Computed values

HfVO4 (hafnium vanadium oxide) (No. 13); r2SCAN+U, quasi-harmonic to first order; average linear thermal expansion coefficient at room temperature (r2SCAN+U) 6.5 ppm/K; mean α_L (r²SCAN+U, 300–1000 K) 7.8 ppm/K; average Grüneisen parameter at room temperature (r2SCAN+U) 1.55; r2SCAN+U thermal pressure coefficient at room temperature 4.58 MPa/K